Computed values

The Se_As defect in Ga₆N₂P₃As (space group No. 156) (1/4 substitution) was studied in BEEF-vdW (remark: doubtful: it includes the strain energy of another functional's geometry), where its substitution energy equals -0.2 eV.
The (110) surface of LaYAuZn (space group P4mm) (7.7 Å film) was studied in SCAN+rVV10, where its work function equals 3.3 eV.